* TiSiO3 in C2/m, no. 12: r²SCAN+U+rVV10 Γ_4ph/Γ_total of heat-carrying phonons at room temperature (r2SCAN+U, BTE) 5.0 %, r2SCAN+U BTE phonon MFP at 50% thermal conductivity accumulation at room temperature 87.4 nm